Calculations on Cu2Ag in Cmcm with DFT-HSE06 yield an energy of formation of 0.1 eV/atom. With r2SCAN+D3(BJ)-ATM, we obtain for PtNbZr2S8 in Imm2 a density of states within about 0.4 eV of the Fermi level of 0.384 states/eV per atom. With DFT-r2SCAN, we obtain for A15 IrCr3 (at 15 GPa) a density of states within about 0.2 eV of the Fermi level of 1.339 states/eV per atom. Calculations on CdAt2 in I-42d with DFT-r2SCAN yield a bulk modulus of 8 GPa. With DFT-PBEsol, we obtain for ZrCu2Te3 in Imm2 (remark: doubtful: the gap is so narrow that the bands may be inverted) a hole mass (harmonic mean over directions) of 0.402 m_e. Calculations on Sn2HfS6 in P-31m with r2SCAN+D3(BJ) yield a volume of 23 Å³/atom. Calculations on SnGe4Te5 in C2/m with DFT-HSE06 yield a calculated band gap of 0.2 eV. Calculations on Ca5In4Al in P4/mmm (on the lattice of Ca5Mg4Al) with rev-vdW-DF2 yield a density of states within about 0.2 eV of the Fermi level of 0.480 states/eV per atom. With r2SCAN+D3(BJ), we obtain for C8H4As2 in P2_1/c (at 2 GPa) (remark: without LO-TO splitting) a top optical phonon of 3194 cm-1. Calculations on TiCaF5 in C2/c with DFT-PBEsol yield a net moment of 0.1 μB/atom. Calculations on SrBaLiO6At in F-43m with DFT-PBEsol yield a shear modulus (Hill average) of 49.07 GPa, a Young's modulus (Hill average) of 123.5 GPa, an elastic constant C11 of 132.4 GPa, an elastic constant C12 of 61.30 GPa and an elastic constant C44 of 60.89 GPa. With DFT-r2SCAN, we obtain for TlAuI4 in C2/m (at 1 GPa) a lattice constant a of 8.068 Å, a lattice constant b of 13.85 Å, a lattice constant c of 4.399 Å, a density of 6.492 g/cm³, a mean distance to the nearest neighbour of 2.803 Å and a shortest distance from I to its first shell of neighbours of 2.652 Å.